Calculations on V2MoPb (Ama2) with SevenNet-0 (machine-learned potential) yield a bulk modulus of 157 GPa.
Calculations on BeHgZn3Se5 (Imm2, No. 44) with PBEsol yield a bulk modulus of 65 GPa.
With optPBE-vdW, we obtain for ZnAlPSe (R3m) a bulk modulus of 68 GPa.
Calculations on Ni2Cu4Al (R3m) with EAM (force field) yield a bulk modulus of 98 GPa.
Calculations on TiSTe (P2/m, No. 10) with rVV10 yield a bulk modulus of 36 GPa.
With PBEsol, we obtain for BaIn6Pb2 (P4/mmm) a bulk modulus of 30 GPa.
With EAM (force field), we obtain for PtAg15 (P-6m2, No. 187) a bulk modulus of 101 GPa.
With PET-MAD-S 1.6 (machine-learned potential), we obtain for SbIn3S4Te2 (Cm, No. 8) a bulk modulus of 18 GPa.
Calculations on LaZnAl2Ga (I4mm, No. 107) with PET-OMAD-S (machine-learned potential) yield a bulk modulus of 72 GPa.
Calculations on NaBa2O6At (Fm-3m, No. 225) with PET-MAD-S 1.6 (machine-learned potential) yield a bulk modulus of 82 GPa.
With SevenNet-l3i5 (machine-learned potential), we obtain for Rh5NiAl6 (Cmmm) a bulk modulus of 191 GPa.
With MACE-MPA-0 (machine-learned potential), we obtain for CuAu2Sn4 (C2/m, No. 12) a bulk modulus of 58 GPa.
With PET-OMat-S (machine-learned potential), we obtain for In2AlAs2Sb (P-3m1, No. 164) a bulk modulus of 57 GPa.
With PBEsol, we obtain for BiTlSeTe (P-6m2, No. 187) a bulk modulus of 38 GPa.
With PET-OMat-S (machine-learned potential), we obtain for TiNiGe (P-62m) a bulk modulus of 153 GPa.
With PBEsol, we obtain for Mg2NbN3 (C2/c, No. 15) (keeping the Mg2SbN3 lattice) a bulk modulus of 125 GPa.